crystal & space group & method & ΔH$_{f}$ [eV per atom] \\
\hline
orthorhombic trinickel diborate (Ni$_{3}$(BO$_{3}$)$_{2}$) & Pnnm, orthorhombic & r2SCAN+U & -1.9 \\